First-principles data

The etch step (*Si)2CF2 + HF(g) → (*Si)CHF2 + *SiF (HF breaking the C-Si back bond; once the site has reacted with 1 F2; C in place of the reacting Si atom) on (100) silicon with a 2×1 dimer reconstruction and every dimer atom singly F-terminated (1.18 nm² surface cell) was studied in transition-state theory on rev-vdW-DF2//r2SCAN+rVV10 (remark: r2SCAN+rVV10 missed its lab check on barriers), where its log10 reaction rate (s⁻¹ per free site, from gas, 1 Torr, 25 °C) equals -24.7, its log10 reaction rate (s⁻¹ per free site, from gas, 1 Torr, 250 °C) equals -12.8, its log10 reaction rate (s⁻¹ per free site, from gas, 1 Torr, 600 °C) equals -6.3, its common logarithm of the rate coefficient in s⁻¹ for crossing the barrier from the adsorbed state at 25 °C equals -18.9 and its common logarithm of the rate coefficient in s⁻¹ for crossing the barrier from the adsorbed state at 250 °C equals -5.5. Within r2SCAN-D4//PBE0-D3(BJ), the gas-phase reaction MgCp2(NCMe) → MgCp2 + MeCN (NCMe: acetonitrile) (remark: not checked against measurements) is found to have a ΔH_diss(298 K) of the bond of 20.9 kJ/mol. the gas-phase ion-pair formation e⁻ + SnMe2Br2 → SnMe2Br⁺ + Br⁻ + e⁻ was studied in B2GP-PLYP-D3(BJ)//ωB97X-D3(BJ) (remark: not checked against measurements), where its thermodynamic energy threshold E_thr at 0 K equals 7.12 eV. Within HSE06-D3(BJ)//r2SCAN+rVV10, the reaction H* + Cl* → HCl(g) (recombinative desorption) at the two atoms of one dimer (Ge-H and Sn-Cl) on hydrogen-passivated (2×1) reconstruction of the germanium (001) surface, outside the reaction site (2.56 nm² surface cell) (remark: not checked against measurements) is found to have an E_rxn to fully separated products of 1.91 eV, a reaction energy with products still adsorbed of 1.63 eV and a desorption energy of the gaseous product of 0.28 eV. Within PBEsol ΔSCF on r2SCAN geometries, zirconium incorporated on the hafnium sublattice adjacent to the hydrogen interstitial in monoclinic hafnium oxide (charge -1, atom: O with 3 Hf at 2.09 to 2.29 Å and 1 Zr at 2.26 Å, 2.2 Å from the defect) (remark: such values missed their lab check) is found to have a ΔE_B(O 1s) relative to the same site in the perfect lattice of -0.54 eV and an O 1s core-level shift with respect to the site-averaged pristine bulk value of -0.30 eV. N solute diffusion along the fcc-Rh Σ7 (321)/[-111] symmetric tilt GB was studied in DFT-r2SCAN (remark: this method missed its lab check), where its migration activation energy E_m of the N interstitial along [-111] equals 0.74 eV and its migration activation energy E_m of the N interstitial along [1-45] equals 0.87 eV. Within scalar-relativistic LDA, the isolated neutral Mg–Sb diatomic system (lowest potential curve found, separated-atom asymptote set to zero) (remark: not checked against measurements; the basis may hold a barely bound electron too tightly) is found to have a pair interaction energy at an interatomic distance of 0.4 Å of 2190.8 eV. Si2H6* on ScSi(010) (Sc/Si termination, cell with c < a < b) was studied in detailed balance with unit sticking on optB88-vdW//rev-vdW-DF2 (remark: the same calculation in rev-vdW-DF2 missed its lab check on binding energies), where its log10(k_des/s⁻¹) at 200 °C equals -2.7, its log10(k_des/s⁻¹) at 300 °C equals 0.8 and its log10(k_des/s⁻¹) at 400 °C equals 3.2. The reaction O-H* + MoCl5 → O-MoCl4* + HCl at a full inhibitor layer of (dimethylamino)trimethylsilane (bound by SiMe3(NMe2) + H* → SiC3H9* + C2H7N; 2.8 per nm²) on amorphous SiO2 with 4.1 OH/nm² (1.45 nm² supercell) was studied in r2SCAN+rVV10 (remark: not checked against measurements; one patch of a glass that a learned potential made; the slab has a lower form), where its ΔE_r for forming the adsorbed products from the non-interacting reactants equals 1.31 eV. Within optB88-vdW//rev-vdW-DF2, AlH3Cl surface species on an Al3Ti(110) slab with aluminum termination (remark: the same calculation in rev-vdW-DF2 missed its lab check; some starts fell apart, so it may be short-lived) is found to have a formation energy, ΔE_form, using solid Al, HCl gas and H2 gas as references of -2.27 eV. Within r2SCAN ΔSCF on r2SCAN+rVV10 geometries, a Co atom (in C10H9Co2O4; bonded to 4 C and Co, and to 2 Al and 2 Ru of the surface) of reacted dicobalt hexacarbonyl tert-butylacetylene (split into C10H9Co2O4 (on Al and Ru), 2 × CO (on Ru) and H (on Ru)) on clean RuAl(110) surface (at a coverage of 1.00/nm²) (remark: not checked against measurements; other products may be lower; less sure for a transition metal in a compound) is found to have a core-level Co 2p3/2 binding-energy shift (relative to Co bonded to 5 C and Co in gaseous CCTBA, after adding the adsorbate-free surface's work function) of -3.11 eV, an initial-state part of the Co 2p3/2 shift (relative to Co bonded to 5 C and Co in gaseous CCTBA, after adding the adsorbate-free surface's work function) of -0.99 eV and a final-state (screening) part of the Co 2p3/2 shift (relative to Co bonded to 5 C and Co in gaseous CCTBA, after adding the adsorbate-free surface's work function) of -2.12 eV. The etch step (*N)2(*NH)SiF + FNO(g) → (*N)2SiF2 + *NH(NO) (FNO breaking the Si-N back bond (to *NH)) on β-Si3N4(0001) with surface densities of 6.0 NH2/nm² and 6.0 NH/nm² (1.50 nm² surface cell) was studied in HSE06-D3(BJ)//r2SCAN+rVV10 with a ωB97M-V cluster correction (remark: r2SCAN+rVV10 missed its lab check on barriers; a lower path may exist), where its forward activation barrier starting from the adsorbed reactant equals 1.35 eV, its transition-state energy relative to the separated reactants equals 1.23 eV, its reverse barrier equals 0.42 eV and its E_a,overall (largest rise from any state to a later one) equals 1.61 eV.